formula & space group & functional & remark & result \\
\hline
Y4BiSbSe2 & P2/m & r²SCAN+rVV10 & - & density of states at the Fermi level 0.38 per eV per atom \\
BaCa2Te3 & P-3m1 & HSE06 hybrid DFT & - & calculated smallest direct gap 3.00 eV; calculated electronic band gap E$_g$ with SOC included 1.84 eV; calculated E$_g$^dir (with SOC) 2.76 eV \\
InPu$_2$Br$_6$ & P-31m & r²SCAN+rVV10 & - & m$_e$* in the ab plane 29 m₀ \\
Mg$_8$Pt$_2$Ga & C2/m & r2SCAN meta-GGA & - & reflectance trough wavelength 720 nm; reflectivity at the bottom of the spectral dip 69 % \\
Sc$_3$IrCu$_2$ & P-3m1 & r2SCAN meta-GGA & - & Sc 3d partial density of states at the Fermi level per eV per Sc atom 0.63; Ir 5d partial density of states at the Fermi level per eV per Ir atom 0.20; Cu 3d partial density of states at the Fermi level per eV per Cu atom 0.12 \\
Ni$_2$Cu$_2$AuZn$_2$ & C2/m & r2SCAN meta-GGA & - & absorption cross section per unit volume of a small sphere in water from 400 to 700 nm 18 μm²/μm³; absorption cross section per unit volume of a small sphere in water from 700 to 1350 nm 5.4 μm²/μm³ \\
ScInIrO$_6$ & P-31c & r2SCAN meta-GGA & - & Ir 5d orbital occupancy per atom 6.0; Ir 5d-band center vs. VBM (occupied states) -5.02 eV; O 2p orbital occupancy per atom 4.8; O 2p-band center vs. VBM (occupied states) -3.07 eV \\
WPd$_3$Pt$_4$ & I4/mmm & r2SCAN meta-GGA & - & Re ε$_r$ at 633 nm wavelength -14; imaginary part of the dielectric function at 633 nm 29 \\
Li3PuO4 & I4/mmm & r2SCAN meta-GGA & - & total magnetic moment per atom 0.00 μB/atom \\
V2RhPd & P4/mmm & r2SCAN meta-GGA & - & total magnetic moment per atom 0.00 μB/atom \\
Ba$_4$CuGa$_4$ & P4$_2$/nmc & r2SCAN meta-GGA & - & absolute value of eQV_zz/h at the copper nucleus 40.2 MHz; highest ν$_{NQR}$(Cu) 20.1 MHz; principal component of the electric field gradient at the gallium site -3.10 ×10²¹ V/m²; Ga-site field-gradient asymmetry parameter 0.22; absolute value of eQV_zz/h at the gallium nucleus 12.8 MHz; highest ν$_{NQR}$(Ga) 6.45 MHz \\
Cs$_2$TlPaF$_8$ & I-4m2 & r²SCAN + SOC & - & valence-band spin splitting 9 meV; spin splitting of the conduction band 25 meV \\
YScCu & P-62m & r2SCAN meta-GGA & metallic, and in good metals electrons carry most of the heat & bulk modulus divided by modulus of rigidity 2.83; longitudinal sound velocity 4.52 km s⁻¹; transverse sound velocity 2.22 km s⁻¹; average elastic wave velocity v$_m$ 2.49 km s⁻¹; T$_{Debye}$ 263 K; lower limit of lattice thermal conductivity 0.63 W m-1 K-1 \\
Ba$_3$InGe & Fmmm & r2SCAN meta-GGA & - & mean atoms-in-molecules (AIM) basin volume for Ba 33.2 Å^3; mean atoms-in-molecules (AIM) basin volume for In 52.6 Å^3; mean atoms-in-molecules (AIM) basin volume for Ge 44.5 Å^3 \\
ordered Hf$_{0.5}$Ti$_{2.5}$C$_2$ & C2/m & r2SCAN meta-GGA & - & absorption cross section per unit volume of a small sphere in water from 400 to 700 nm 15 μm²/μm³; absorption cross section per unit volume of a small sphere in water from 700 to 1350 nm 6.1 μm²/μm³ \\
ZrNb2Co9 & R-3m & r2SCAN meta-GGA & - & Zr 4d partial density of states at the Fermi level per eV per Zr atom 0.74; Nb 4d partial density of states at the Fermi level per eV per Nb atom 1.07; Co 3d partial density of states at the Fermi level per eV per Co atom 1.06 \\
Nb$_2$PtGa & P2$_1$/m & r2SCAN meta-GGA & - & formation enthalpy -0.52 eV per atom \\
Mg$_5$PtAu$_2$ & Pbam & r2SCAN meta-GGA & - & ρλ product along the least favorable axis 13.3 ×10⁻¹⁶ Ω m² \\
C$_{22}$H$_{24}$CuN$_6$O$_{10}$ & P-1 & r²SCAN+rVV10 & - & m$_e$* 48.00 m₀ \\
La$_2$ScInO & P4/mmm & r2SCAN meta-GGA & - & principal component of the electric field gradient at the oxygen site -0.54 ×10²¹ V/m²; O-site field-gradient asymmetry parameter 0.00; absolute value of eQV_zz/h at the oxygen nucleus 0.337 MHz; highest ν$_{NQR}$(O) 0.101 MHz \\
ordered Cs$_{0.5}$Rb$_{0.5}$TlBr$_4$ & I-4 & r²SCAN+rVV10 shifted to the HSE06 gap & - & energy at which direct absorption first reaches 1 per micrometre 3.00 eV; calculated excess of the optical onset over the energy gap 0.03 eV; energy at which direct absorption first reaches 10 per micrometre 3.34 eV; direct contribution to the absorption coefficient at 589 nm 0.00 per μm; ideal PCE at 0.5 μm absorber thickness (direct transitions only) 4.5 % \\
La3SbP2 & Immm & r²SCAN+rVV10 & - & bulk modulus B$_0$ 69 GPa \\
ordered ZnSiAs$_{1.5}$P$_{0.5}$ & C2 & r²SCAN shifted to the HSE06 gap & - & RI at 589 nm (along b) 3.57; principal refractive index at 589 nm (axis inclined 7° to c) 3.58; refractive index nearly perpendicular to (100) at a wavelength of 589 nm 3.63 \\
moschelite (HgI) & I4/mmm & r²SCAN+rVV10 shifted to the HSE06 gap & - & refractive index at 589 nm (E ⊥ c) 2.56; n$_c$(589 nm) 4.19 \\